Calculated properties

At the r²SCAN+rVV10 level, CaYAgTe2S (Cmcm) shows an energy offset between the first and second valence bands of 0.00 eV.
At the r²SCAN level, CaAg4F6 (P1) shows an energy offset between the first and second valence bands of 0.06 eV.
According to r²SCAN+rVV10, C12H18N2S4 (P21/c) has an energy offset between the first and second valence bands of 0.00 eV.
At the r²SCAN level, LiPTeO5 (P-1) shows an energy offset between the first and second valence bands of 0.35 eV.
At the r²SCAN+rVV10 level, C16H16ClNO2S2 (Pc) shows an energy offset between the first and second valence bands of 0.00 eV.
According to r²SCAN, SrCa2H6 (Immm) has an energy offset between the first and second valence bands of 2.40 eV.
According to r²SCAN+rVV10, AuSbSe2 (R-3m) has an energy offset between the first and second valence bands of 1.19 eV.
According to r²SCAN, Mg3WN4 (Pmn21) has an energy offset between the first and second valence bands of 0.00 eV.
At the r²SCAN+rVV10 level, Tl2CdGeTe4 (I-42m) shows an energy offset between the first and second valence bands of 0.51 eV.
According to r²SCAN, CsRb2ZnH5 (I4/mcm) has an energy offset between the first and second valence bands of 1.03 eV.
At the r²SCAN+rVV10 level, C15H15NSe2 (P-1) shows an energy offset between the first and second valence bands of 0.01 eV.
According to r²SCAN+rVV10, Rb2HfAs2S6 (P-3) has an energy offset between the first and second valence bands of 0.12 eV.
At the r²SCAN+rVV10 level, PbTe (P63/mmc) shows an energy offset between the first and second valence bands of 0.00 eV.
At the r²SCAN level, RbBa2PaO5 (Immm) shows an energy offset between the first and second valence bands of 0.25 eV.
According to r²SCAN+rVV10, C24H14 (P21/c) has an energy offset between the first and second valence bands of 0.00 eV.
According to r²SCAN, RbNa2H3 (Immm) has an energy offset between the first and second valence bands of 0.72 eV.
According to r²SCAN+rVV10, C15H11N3O6 (P-1) has an energy offset between the first and second valence bands of 0.09 eV.
According to r²SCAN+rVV10, Sr12Bi4PN3 (Im-3m) has an energy offset between the first and second valence bands of 0.00 eV.
According to r²SCAN+rVV10, KNd3Te8 (P21/c) has an energy offset between the first and second valence bands of 0.00 eV.
At the r²SCAN+rVV10 level, Tl3SeBr (C2/m) shows an energy offset between the first and second valence bands of 0.55 eV.
At the r²SCAN level, K2NiF4-type Rb2ZnF4 shows an energy offset between the first and second valence bands of 0.07 eV.
According to r²SCAN+rVV10, SrInSe2 (P1) has an energy offset between the first and second valence bands of 0.46 eV.
At the r²SCAN+rVV10 level, BaAg2SnSe3S (P1) shows an energy offset between the first and second valence bands of 1.74 eV.
At the r²SCAN+rVV10 level, C11H5F4NO (P-1) shows an energy offset between the first and second valence bands of 0.01 eV.
According to r²SCAN+rVV10, C16H13BN2 (P21) has an energy offset between the first and second valence bands of 0.00 eV.
According to r²SCAN+rVV10, Na2Sr3Br8 (C2/m) has an energy offset between the first and second valence bands of 0.03 eV.
According to r²SCAN, SrCuH3 (Cmc21) has an energy offset between the first and second valence bands of 0.30 eV.
According to r²SCAN+rVV10, C3H5NO2SZn (P212121) has an energy offset between the first and second valence bands of 0.04 eV.
At the r²SCAN+rVV10 level, AlAsS3 (C2/m) shows an energy offset between the first and second valence bands of 0.00 eV.
According to r²SCAN+rVV10, TlBiOSe (P4/nmm) has an energy offset between the first and second valence bands of 0.00 eV.
At the r²SCAN level, Dy2Si2O7 (P-1) shows an energy offset between the first and second valence bands of 0.06 eV.
At the r²SCAN level, Mg2TeSe (R-3m) shows an energy offset between the first and second valence bands of 0.00 eV.